{"compound": "disordered RuO₂ adlayer on Ru(0001) with surface OH coverage of 3.8 per nm² (model of native RuOx on Ru)", "system": "reaction O-H* + Hf(NMe2)4 → O-Hf(NMe2)3* + HNMe2 (Hf(NMe2)4 = tetrakis(dimethylamido)hafnium) at a full inhibitor layer of pyridine (bound by pyridine → pyridine*; 1.9 per nm²), less one molecule per cell,, A = 1.57 nm², P = 10 Pa", "method": "transition-state theory on rev-vdW-DF2//r²SCAN+rVV10", "remark": "not checked against measurements; from a constrained structure, not a true saddle; its electronic state is in doubt; one patch of a glass that a learned potential made; with estimated vibrations", "log10 of the rate constant of the reverse reaction in s⁻¹ at 250 °C": 11.1, "log10 of the reactive sticking coefficient at 250 °C": 0.0}